First-principles data

formula  symmetry  case  theory  remark  isotropic component of the ¹⁷⁷Hf hyperfine tensor [MHz]  dipolar ¹⁷⁷Hf hyperfine coupling constant T (A∥ = a_iso + 2T) [MHz]
monoclinic hafnium dioxide  P21/c, no. 14  v_O–v_O center, charge +1, spin 1/2, on the O site with 4 Hf at a mean 2.20 Å and the O site with 3 Hf at a mean 2.08 Å, about C1 symmetry, nucleus: Hf with 5 O at 2.02 to 2.16 Å, 4.06 Å from the atom with the most spin  DFT-HSE06  hardly checked against measurements for such a metal; the orbital term is left out, and may be large; the isotropic part lacks core polarization  43.4  6.99